First-principles data

Bi1 O1 Sb1 Sr4 [I4mm, #107] by r2SCAN+D3(BJ) (remark: doubtful: it includes the strain energy of another functional's geometry) → ΔE_f -1.81 eV atom⁻¹
half-Heusler TiPtSn [F-43m] by DD-RSH-CAM → computed band gap E_g 1.04 eV
Ni2PtMn [P4/mmm] by PBEsol → polycrystalline longitudinal sound velocity 5.324 km/s, S-wave velocity of the polycrystalline material 2.895 km/s, Debye temperature from elastic constants 418.9 K
NaAg3ZrSe4 [P-43m] by MACE-MPA-0+D3(BJ) (machine-learned potential) (remark: without LO-TO splitting) → maximum zone-center phonon frequency (no LO-TO splitting) 256 cm-1
Ir1 Ti5 [Cmmm, #65] by PET-OMat-S (machine-learned potential) → ΔE_f -0.34 eV atom⁻¹
Ge2SSe3 [C2] by r2SCAN → V/N 27.2 Å^3/atom
Cd1 F6 Si1 [R-3, #148] by PBEsol → G_Hill 21.21 GPa, aggregate Young's modulus Y (VRH) 48.25 GPa, c11 45.29 GPa, c12 -6.26 GPa, c13 20.21 GPa
Ca1 Mg2 Sb2 [P-3m1, #164], +1% (0001) biaxial strain by PBEsol → strain-induced change in total energy 1.614 meV atom⁻¹, avg. in-plane stress (+ = tension) 0.934 GPa
Be4Te3Se [Amm2], +2% biaxial strain in the (010) plane by SCAN+rVV10 → strain-induced change in total energy 5.500 meV atom⁻¹, avg. in-plane stress (+ = tension) 1.960 GPa
Mg2Al2S2Se3 [P-3m1] by PET-MAD-S 1.6+D3(BJ) (machine-learned potential) → K_0 43 GPa
C5 Mo2 Si2 Ta1 [P3m1, #156] by HSE06 → lowest ω_opt(Γ) (< 0 if imaginary) 63.81 cm-1
N2 Si1 [Pa-3, #205], +1% uniaxial strain parallel to [110] by r2SCAN → computed band gap E_g 5.64 eV
Al2 Br1 I1 S2 [Cm, #8], +2.4% shear, axes [010] and [100] by DSH → computed smallest direct gap 4.036 eV
Cu4 Sc1 Zn1 [F-43m, #216] by PET-OMat-S (machine-learned potential) → polycrystalline longitudinal sound velocity 4.949 km/s, S-wave velocity of the polycrystalline material 2.633 km/s, Debye temperature from elastic constants 364.7 K
As2 In7 Sb5 [R3m, #160], -1.5% uniaxial strain parallel to [11-20] by PBEsol → lattice parameter along the a axis 4.534 angstrom, c-axis lattice parameter 77.72 angstrom, mass per unit volume 5.687 g/cc, mean nearest-neighbour distance 2.734 angstrom, shortest Sb nearest-neighbour distance 2.788 angstrom, largest Sb–ligand distance in the first coordination shell 2.833 angstrom
In4AlGaP2As4 [Cm], -0.75% biaxial strain in the (001) plane by HSE06 → lattice parameter along the a axis 21.54 angstrom, length of lattice vector b 4.138 angstrom, c-axis lattice parameter 7.240 angstrom, mass per unit volume 5.002 g/cc, mean nearest-neighbour distance 2.502 angstrom, shortest As nearest-neighbour distance 2.438 angstrom
Ga2 N1 Sb1 [Pmc2_1, #26] by PBEsol (remark: without LO-TO splitting) → maximum zone-center phonon frequency (no LO-TO splitting) 557 cm-1
yttrium selenide fluoride (YSeF) [P4/nmm, #129] by r2SCAN+D3(BJ) (remark: without LO-TO splitting) → maximum zone-center phonon frequency (no LO-TO splitting) 322 cm-1
Al4 As1 Sb3 [P3m1, #156], +1.5% uniaxial strain parallel to [0001] by r2SCAN → ⟨ε_⊥⟩ -0.274 %
Ba2SrAl2As4 [C2/m] by PBEsol → lowest ω_opt(Γ) (< 0 if imaginary) 55.57 cm-1
MnZn3Te4 [P-42m], +1.6% biaxial strain in the (110) plane by PET-OMat-S+D3(BJ) (machine-learned potential) → Γ-point frequency of the computational cell's topmost phonon branch 211.5 cm-1, strain-induced change in total energy 3.790 meV atom⁻¹, avg. in-plane stress (+ = tension) 1.296 GPa
Ga5 Hf1 Ru1 [P4/mmm, #123] by LDA → electronic DOS in a window of about ±0.2 eV centered on the Fermi energy 0.376 states/eV per atom
Li1 Pt1 Zn1 [I4mm, #107] by SCAN → electronic DOS in a window of about ±0.2 eV centered on the Fermi energy 0.213 states/eV per atom, Fermi velocity averaged over the Fermi surface 8.723 10⁵ m/s
Fe3 V1 Zr2 [R-3m, #166] by r2SCAN (remark: doubtful) → computed band gap E_g 0.00 eV
Ti2Se [P63/mmc] by rev-vdW-DF2 → electronic DOS in a window of about ±0.2 eV centered on the Fermi energy 0.651 states/eV per atom
TaW4Ti [Cmm2] by r2SCAN → electronic DOS in a window of about ±0.2 eV centered on the Fermi energy 0.827 states/eV per atom, Drude plasma energy ħω_p averaged over directions 5.507 eV, orientation-averaged ρλ product 8.832 10⁻¹⁶ Ω m²
LaHgSi [I41md] by AM05 → electronic DOS in a window of about ±0.2 eV centered on the Fermi energy 0.609 states/eV per atom
Hf1 O8 Si1 Sn2 [C2/m, #12] by LDA → electron band mass 0.30 m₀
Ba3 Ca1 Te4 [Cmmm, #65] by optB88-vdW → V/N 40.9 Å^3/atom
As1 Ga5 P2 Sb2 [R3m, #160] by PBEsol (remark: without LO-TO splitting) → maximum zone-center phonon frequency (no LO-TO splitting) 353 cm-1
Al1 Fe1 Mn1 W1 [F-43m, #216], +2% (001) biaxial strain by SevenNet-0 (machine-learned potential) → V/N 12.9 Å^3/atom
Ag1 Cu1 In2 Te4 [I-4, #82], P = 1 GPa by PBEsol (remark: without LO-TO splitting) → maximum zone-center phonon frequency (no LO-TO splitting) 180 cm-1